compound; symmetry; system; theory; work function φ [eV]
(010) RhTa5 surface; Cmmm, #65; 20.3-Å-thick slab; r2SCAN+SOC; 4.8